{"compound": "Hf2NiAl8", "space_group": "P4/mmm, tetragonal", "system": "(001) surface, NSP calculation", "method": "DFT-r2SCAN", "specific surface energy [J m⁻²]": 1.61}
{"compound": "zinc-blende ZnSe", "system": "(110) surface", "method": "r²SCAN+rVV10", "specific surface energy [J m⁻²]": 0.56, "measured": "surface energy 0.6 J/m² ((110) face, fracture energy, fracture experiments)"}